Calculated properties

| Compound | Symmetry | System | Method | Remark | Result |
|---|---|---|---|---|---|
| CH₃CH₂O on Ir(111) in the presence of preadsorbed Cp (1.9 × 10¹⁴ cm⁻²) | - | simulation cell of 1.61 nm² in the surface plane | optB88-vdW//rev-vdW-DF2 | the same calculation in rev-vdW-DF2 missed its lab check on clean surfaces; the layer has a lower arrangement that the search missed | E_f [CH₄(g)/H₂O(g)/H₂(g) reference] 1.43 eV |
| one S atom on free-standing monolayer h-BN with a 21.8° tilt boundary of pentagons and heptagons, with B-B bonds | - | the relaxed defect's two sides differ, and one is called the upper | RPBE-D3(0) on r2SCAN+rVV10 geometries | r2SCAN+rVV10 missed the one such barrier measured; bonds of the sheet break open; a lower site may be missing; the atom probably desorbs more easily than it passes; partly strain, at r2SCAN+rVV10's lattice constant | above-to-below crossing barrier from the landing site 4.61 eV; bottom-to-top penetration barrier from the landing site 3.46 eV |
| gas-phase reaction Hf(N(CH3)2)3Cp + SiH(NH2)3 → HfH(N(CH3)2)3 + Si(NH2)3(cyclo[CHCHCHCHCH]) | - | second reactant: a molecular model of a hydride on nitride; surface modeled: silicon nitride | r2SCAN-D4//ωB97X-D3(BJ) | not checked against measurements; the saddle lies below the separated products; another of the model's groups binds in the highest saddle, which may lie too low | enthalpy of activation at 298 K (singlet pathway, from separated reactants) 116.1 kJ mol⁻¹ |
| a bilayer of ZrSSe (Se-Zr-S from the bottom) on ZrS2 in AbC BcA stacking | - | sites lettered from the bottom, anions in capitals, strained to a common lattice | rev-vdW-DF2 | not checked against measurements | potential step (top vacuum minus bottom vacuum) 59.6 mV; interlayer shear mode (SM) frequency for rigid layers 11.5 1/cm; rigid-layer breathing mode frequency 36.4 1/cm |
| cubic AlN | F4̄3m | interstitial Li at the intrinsic stacking fault on (111), in the q = +1 charge state | HSE06 on r2SCAN geometries (VASP) | not checked against measurements; uncertain by about 0.02 eV from the potential step across the fault | minimum segregation energy over sites in the planar fault, for the side of the polar fault on which the defect has the lower energy, negative if bound to the fault 0.511 eV; dopant segregation energy at the most favorable site near the fault, taken from the side of the polar fault with the lower dopant energy, negative values meaning segregation is favored -0.003 eV |
| non-crystalline In₂O₃ | - | In atom (bonded to 6 O; 3.96 Å from the defect) at interstitial H (charge +1; as a hydroxyl; nearest metals In at 2.6 Å, In at 2.7 Å, In at 2.8 Å, In at 2.9 Å and In at 2.9 Å) | LAK on r2SCAN geometries | such values missed their lab check, which had only other elements; a learned potential made the glass | ¹¹⁵In C_Q 212 MHz |
| SF6 adsorbed on hydroxylated wurtzite ZnO(0001), with 5.6 bridging OH per nm² | - | coverage 0.92 per nm², intact | RPBE-D3//r2SCAN+rVV10 | not checked against measurements; the slab has an unscreened polarization field | ΔE_ads (negative means binding) -0.25 eV |
| the reaction Al(CH3CH(CH2)CH3)3* → Al(CH3CH(CH2)CH3)2* + CH3CH(CH2)CH3* on Al/Sc-terminated Al3Sc(111) precovered with 6.9 Cl per nm² | - | 2.03 nm² cell | rev-vdW-DF2 | this method missed its lab check on clean surfaces' barriers; the layer rearranges into a higher form than its reference, and a lower one may exist; it binds differently on the clean surface | ΔΔE_TS (covered − clean, each vs. gas phase) 1.24 eV |
| clean (001)-oriented C54 TiSi₂ surface | - | C atom (bonded to 4 C) of intact adsorbed dicobalt hexacarbonyl tert-butylacetylene, adsorbed at an areal density of 0.64/nm² | PBEsol ΔSCF on r2SCAN+rVV10 geometries | its lab check passed, but had no case like this; the thin slab distorts; the surface is metastable, as it has a lower form; partly dissociated, with a bond stretched by over 18%; a charge-transfer final state, so the main line may lie higher | EB(C 1s) (EF = 0, calibrated to one experimental line) 285.30 eV |
| hydroxylated anatase TiO2(001), with 4.7 terminal OH per nm² | - | C atom (in C11H19O2Ti; bonded to 3 H and C; 4.4 Å above the adsorbate-free surface's top heavy atom; one of 3 alike) of the adsorbed product of the step O-Ti(C5Me5)(OMe)2* + H2O → O-Ti(C5Me5)(OH)(OMe)* + MeOH (earlier: Ti(C5Me5)(OMe)3 binds at O-H and loses OMe as MeOH), coverage 0.78 per nm² | r2SCAN ΔSCF on r2SCAN+rVV10 geometries | not checked against measurements; the real surface's full reconstruction is left out; the product may have lower forms | core-level C 1s binding-energy shift (relative to C bonded to 3 H and C in gaseous Ti(C5Me5)(OMe)3) 0.91 eV; initial-state part of the C 1s shift (relative to C bonded to 3 H and C in gaseous Ti(C5Me5)(OMe)3) 1.65 eV; final-state (screening) part of the C 1s shift (relative to C bonded to 3 H and C in gaseous Ti(C5Me5)(OMe)3) -0.74 eV |
| decomposition of surface-bound RhCl(PF₃)₂ to surface-bound Rh(PF₃)₂ and Cl on Rh(211) with 7.9 coadsorbed O atoms per nm² | - | simulation cell of 1.78 nm² in the surface plane | harmonic transition-state theory on RPBE//rev-vdW-DF2 | the surface itself rearranges; the layer rearranges into a higher form than its reference, and a lower one may exist; it may split as it lands; the barrier may be far too high, as the path may not begin at the reactant's lowest pose; the saddle has no imaginary mode on a rigid slab; may be too fast, as any rise to the separated fragments isn't counted | log10(kf/s⁻¹) at 200 °C 4.8; log10(kf/s⁻¹) at 300 °C 6.2; log10(kf/s⁻¹) at 400 °C 7.2 |
| tetragonal WSi₂ | I4/mmm | free-standing 3.12 nm thick (001) film, 24 atomic planes, Si termination top and bottom, bulk-truncated d12(Si–W) = 1.29 Å, 300 K, I ∥ [110] | PBEsol + non-self-consistent spin-orbit coupling on rescaled r2SCAN geometries | not checked against measurements | G_ball/W 8.41 G₀/nm; Sharvin conductance per unit area 0.209 ×10¹⁵ S/m²; per-area ballistic conductance ratio (G/A)/(G/A)_bulk 1.58; fraction of bulk conductivity at the same constant scattering time 1.10 |
| aqueous conversion of [Hf(C6H5O3)(OH)(H2O)4]²⁺ (pentagonal bipyramidal, singlet, ligand bound by 1 carbonyl O and 1 phenolic O) to [Hf(C6H5O3)(OH)(H2O)5]²⁺ (dodecahedral, singlet, ligand bound by 1 carbonyl O and 1 phenolic O) | - | balanced by liquid water; ligand, in any protonation state: maltolate | PBE0-D3(BJ)/SMD//B3LYP-D4 with no outer waters | not checked against measurements | Gibbs energy change under standard-state conditions at 25 °C 23.3 kJ mol⁻¹ |
| amorphous Ga-Zn oxide (Ga:Zn = 2:1) | - | Ga atom (bonded to 4 O; 3.08 Å from the defect) at an O vacancy holding two H (charge 0; as two H on metals; the missing O was bonded to 2 Ga and 2 Zn; nearest metals Zn at 1.7 Å, Ga at 2.0 Å, Ga at 2.2 Å, Zn at 2.4 Å and Zn at 3.5 Å) | r²SCAN | not checked against measurements; a learned potential made the glass; with the core hole its sign may differ | initial-state gallium 1s core-electron binding energy minus its mean value in the film without defects 0.24 eV; initial-state Ga 1s core-level binding energy shift relative to the same atom in the defect-free structure -0.07 eV |
| hydroxylated (101) surface of α-cristobalite SiO₂, 4.9 OH nm⁻², all single silanols | - | reaction O-Cu(dmap)* + H2O → O-Cu(OH)* + Hdmap (co-reactant's ligand exchange; following O-H* + Cu(dmap)2 → O-Cu(dmap)* + Hdmap; the grafted Cu is bonded to one O and one OH of the surface; dmap = 1-dimethylamino-2-propoxo), 1.63 nm² slab cell | r2SCAN+rVV10 | the reference surface relaxed to a lower form | Bader atomic charge Q(Cu) of the reacting atom in the transition-state structure 1.14 e; Bader atomic charge Q(N) of the reacting atom in the transition-state structure -1.03 e; Bader atomic charge Q(H) of the reacting atom in the transition-state structure 0.63 e |
| amorphous Al2O3 with 7.2 OH per nm² | - | Hf atom (bonded to 4 O, and to 3 O of the surface) of intact adsorbed Hf(OEt)4, coverage 0.45 per nm² | HSE06 ΔSCF on r2SCAN+rVV10 geometries | its lab check passed, but had no case like this; one small patch, and a learned potential made the glass; the surface is metastable, as it has a lower form; its calibration, in a metal, may not carry over; a bond of the surface opens; less sure for a transition metal in a compound | BE(Hf 4f7/2) relative to E_vac of the surface prior to adsorption (single-line experimental calibration) 21.02 eV |
| initially bare W(110), after adsorbing 1.2 I per nm² | - | reaction 1/2 I2(g) → I(surface), 0.85 nm² cell | RPBE//r2SCAN+rVV10 | r2SCAN+rVV10 missed its lab check | avg. reaction energy, zero to current coverage -1.96 eV |
| HfO₂ (polar orthorhombic Pca2₁) doped with Na on 6.25% of the cation sublattice and charge-balanced by vacancies on 4.69% of O sites | - | zero stress, single Hf₃₀Na₂O₆₁ SQS, single domain, axis 1 ∥ long axis, axis 3 ∥ P (fluorite reference) | r²SCAN | not checked against measurements | 31 component of the piezoelectric stress tensor e 0.60 C/m²; 32 component of the piezoelectric stress tensor e -1.09 C/m²; 15 component of the piezoelectric stress tensor e 0.28 C/m²; 24 component of the piezoelectric stress tensor e 0.84 C/m² |
| interstitial Cu near the interface of HfO2/SiO2 on Si(001) (model 2) | - | 2.4 Å into the amorphous SiO2 from interface 3, the second interface of SiO2 with HfO2, bonded to 2 O at charge +1 | TASK | one site in one model; shallow levels aren't counted | stable charge q for EV ≤ EF ≤ EC of Si 1 e |
| β-Ga₂O₃ | - | Si incorporated on the Ga sublattice paired with Mg incorporated on the Ga sublattice, charge +1, spin 1/2, on the Ga site with 4 O at a mean 1.84 Å and the Ga site with 6 O at a mean 2.00 Å, about C1 symmetry, nucleus: Ga with 4 O at 1.81 to 1.92 Å, 1.92 Å from the atom with the most spin | DD-PBE0 on HSE06 geometries | - | ⁶⁹Ga quadrupolar coupling constant CQ 36.7 MHz; spin-up minus spin-down electron count in the atom's Voronoi cell -0.005 electrons |
| a-Al₂O₃ on monolayer MoS₂ | - | Al atom (bonded to 3 O at 1.68 to 1.92 Å and 1 F at 1.77 Å; bonded to the added F; 2.5 Å into the amorphous Al2O3 from the interface) at an O dangling bond (backed by two Al) with F in place of the O (charge 0; 2.0 Å into the amorphous Al2O3 from the interface) in a stack | r2SCAN ΔSCF on HSE06+D3(BJ) geometries | atoms' shifts narrowly missed their lab check; one small model of the interface; the frozen core made Al's shifts 12% off in test molecules | Al 2p core-electron binding energy shift (ΔCEBE), zeroed at the interior average of the amorphous Al₂O₃ film without the defect 0.36 eV |
| β-Si₃N₄ | P6₃/m | O incorporated on the N sublattice paired with Hf incorporated on the Si sublattice, 0 charge state, spin-1/2, at the N site with 3 Si neighbors at an average distance of 1.73 Å, near-Cs symmetry | DD-PBE0 on HSE06 geometries | this charge is never the stable one | net spin magnetization summed over all Hf sites 0.47 electrons; net spin magnetization summed over all N sites 0.26 electrons; net spin magnetization summed over all O sites 0.03 electrons; net spin magnetization summed over all Si sites 0.24 electrons |
| *MoO₂Br₂ + *SiCl₃ → *MoO₂Br + *SiBrCl₃ on Si-terminated Mo₅Si₃(110) | - | - | harmonic transition-state theory on optB88-vdW//rev-vdW-DF2 | the same calculation in rev-vdW-DF2 missed its lab check on barriers; only an estimate, as no saddle converged | log10 of the forward rate coefficient in s⁻¹ per surface site at 200 °C, for unit coverages of the reactants -0.7; log10 of the forward rate coefficient in s⁻¹ per surface site at 300 °C, for unit coverages of the reactants 1.8; log10 of the forward rate coefficient in s⁻¹ per surface site at 400 °C, for unit coverages of the reactants 3.6; log10 of the reverse rate coefficient in s⁻¹ per surface site at 300 °C, for unit coverages of the reacting species 9.0 |
| the third transition state in the aqueous cleavage of the Al-As bond of AlCl2(H2O)-AsH2 (a cluster model of AlAs) by H3PO4 | - | 3 further explicit waters, etchant at 1 mol/L, a path on which the metal first binds the new group; at this point: Al-As breaks | B3LYP-D4/C-PCM | - | internuclear distance of the scissile Al–As bond to the leaving group 3.569 angstrom; imaginary frequency magnitude 32 1/cm |
| monoclinic ZrO₂ | P2₁/c | Mg incorporated on the Zr sublattice paired with Cl incorporated on the O sublattice, charge 0, spin 1/2, on the O site with 3 Zr at a mean 2.09 Å, about C1 symmetry, nucleus: Mg with 5 O at 1.95 to 2.45 Å and 1 Cl at 2.34 Å, part of the defect, 2.33 Å from the atom with the most spin | HSE | this charge is never the stable one | magnesium-25 quadrupole coupling constant eQV_zz/h -7.73 MHz; quadrupolar asymmetry parameter ηQ 0.49; spin-up minus spin-down electron count in the atom's Voronoi cell -0.001 electrons; Ns↑ − Ns↓ in the atom's PAW sphere -0.001 electrons |
| F-43m AlSb containing 2.7×10²⁰ cm⁻³ of Sn_Al defects (1.56% of Al sites) | - | regular array of uncharged dopant atoms, r2SCAN+rVV10-optimized cell of the undoped host, spin-orbit effects omitted | LAK on r2SCAN geometries | not checked against measurements | Sn character of the CBM 8.8 %; conduction-band-edge spin splitting ΔEc (minority − majority) -0.084 eV |
| amorphous oxide with a metal composition of In:Ga:Zn = 3:2:1 | - | O atom (neighbours Ga at 1.83 Å (which has 4 O), Zn at 2.12 Å (5 O), In at 2.19 Å (5 O), Zn at 2.21 Å (5 O)), defect-free, melt-quenched sample 8, broadened by 1 eV, energy scale aligned to the experimental peak of ZnO | r2SCAN with a full core hole | such values missed their lab check; a learned potential made the glass | rising-edge energy at 0.25 Mb in the O K-edge absorption spectrum 532.21 eV; O K-edge XAS centroid (528–548 eV) 538.49 eV; O K-edge XANES peak energy (peak 1 of 2) 534.1 eV; position of the 2nd of 2 oxygen K-edge absorption peaks 542.7 eV |
| P-4m2 phase of Si₃Ge with bismuth substituted for 3.12% of its germanium atoms (3.8×10²⁰ dopants per cm³) | - | periodically doped ordered alloy, neutral impurities, r2SCAN cell parameters from before doping, excluding SOC | HSE06 on r2SCAN geometries | this method missed its lab check | optical mass m_opt of the unperturbed host bands filled to the same electron concentration 0.422 m0; rigid-band unscreened plasma energy of the pristine host at equal electron density 1.11 eV |
| tetragonal (P42/nmc) phase of HfO₂ doped with Eu on 18.8% of cation sites, with 4.69% of the O sites vacant for charge compensation | - | 0 GPa, Hf₂₆Eu₆O₆₁ quasirandom supercell, single configuration | r2SCAN+rVV10 | the tetragonal cell is distorted, and is tetragonal only on average; the atoms moved further after the cell was relaxed, which leaves some stress; nearer to cubic than to tetragonal | effective coordination number of europium 7.4; d_mean(Eu), bond length 2.369 angstrom; effective coordination number of hafnium 6.7; d_mean(Hf), bond length 2.133 angstrom; effective coordination number of oxygen 3.4; d_mean(O), bond length 2.158 angstrom |
| single-layer CuSbP₂Se₆ with the CuInP₂S₆ structure | - | dipole-up state, relaxation started from a polar geometry | GGA-PBEsol | the same calculation in r2SCAN+rVV10 missed its lab check; another form is lower than the polar one | height of the mobile cation above the layer's middle 1.212 angstrom |
| the reaction Hf(N(CH3)2)3(Cp)* → Hf(N(CH3)2)3* + (Cp)* on Si-terminated HfSi(210) (axes b < c < a) | - | - | harmonic transition-state theory on RPBE//rev-vdW-DF2 | DFT didn't follow the whole path | log10 of the reverse rate coefficient in s⁻¹ per surface site at 300 °C, for unit coverages of the reacting species -4.0; log10 of the probability of reaction per surface impingement from the gas at 300 °C -18.6 |
| initially bare TiN(100), after adsorbing 2.8 S per nm² | - | reaction H2S(g) → S(surface) + H2(g), 0.71 nm² cell | RPBE//r2SCAN+rVV10 | not checked against measurements; a rebuilt layer, which a real surface needn't reach | avg. reaction energy, zero to current coverage -0.34 eV |